Computed values

melt-quenched amorphous InGaZnO4 (quench rate 3 K/ps), In atom (neighbours O at 2.05, 2.06, 2.10, 2.23 and 2.25 Å; nearest metal In at 3.24 Å; 4.91 Å from the defect) at an O vacancy (charge +1; the missing O was bonded to 2 Ga and 1 Zn; nearest metals Ga at 1.6 Å, Zn at 1.7 Å, Ga at 2.1 Å, Zn at 3.6 Å and Zn at 3.6 Å) by r²SCAN (remark: a learned potential made the glass; this form is never the stable one in HSE06) -> local s spin magnetization inside the PAW sphere 0.002 electrons, p contribution to the atom's net spin in its projector augmented-wave (PAW) sphere 0.001 electrons, on-site d spin population (PAW sphere) 0.000 electrons